Computed values

compound & space group & case & method & remark & result \\
\hline
rhombohedral Na$_4$HgP$_2$ (sodium mercury phosphide) & #166 & neutral phosphorus self-interstitial (P$_\text{i}$), 28-atom host supercell & DFT (r2SCAN) & - & largest shift of a host atom 2.393 Å \\
tetragonal ordered Zr$_{0.5}$Ti$_{0.5}$C & #123 & neutral carbon vacancy defect (v$_\text{C}$) (next to 2 Ti and 4 Zr), vs. pure elements, 32 atoms/cell & DFT (r2SCAN) & doubtful: it includes the strain energy of another functional's geometry & defect formation energy 1.15 eV \\
monoclinic LaBr$_2$Cl & #6 & - & PBEsol0 & - & calculated widest gap near the Fermi level 5.498 eV; calculated gap between filled and empty levels 5.498 eV \\
tetragonal GeSi$_2$C$_2$Sn & #119 & (100) slab, film 5.2 angstroms in thickness & MACE-MPA-0 (machine-learned potential) & doubtful: the cells may differ in a second way, such as a distortion that only some of them made, so their differences needn't come from the stated change & surface energy 1.10 J/m2 \\
InGaSSe & Cm & - & PET-MAD-S 1.6+D3(BJ) (machine-learned potential) & - & volume 25.3 Å³/atom \\
orthorhombic HfTaTi$_2$Ge$_4$Si$_4$ & #21 & - & DFT-PBE & - & density of states within about 0.4 eV of the Fermi level 0.281 states/eV per atom; shear modulus (Hill average) 101.2 GPa; Young's modulus (Hill average) 241.7 GPa; highest zone-centre vibration of the computed cell 358.2 cm⁻¹ \\
perovskite CaZrS$_3$ & - & - & SevenNet-l3i5 (machine-learned potential) & - & energy of formation -1.74 eV/atom \\
C15 Laves phase BaPd2 & Fd-3m & Au substituting for Pd, 1 in 16 & DFT (r2SCAN) & doubtful & density of states within about 0.4 eV of the Fermi level 0.296 states/eV per atom \\